Formula; System; Method; Remark; Chemical shift ΔE_b of the bromine 3d5/2 binding energy relative to bromine bonded to silicon in SiBr4 vapour [eV]
hydroxylated monoclinic HfO2(-111), with 2.3 terminal OH and 2.3 bridging OH per nm²; "Br atom (in Br3Si; bonded to Si, and to Hf of the surface; one of 2 alike) of reacted SiBr4 (split into Br3Si (on Hf and O) and Br (on Hf)), coverage 0.76 per nm²"; HSE06 ΔSCF on r2SCAN+rVV10 geometries; "not checked against measurements; other products may be lower"; -1.81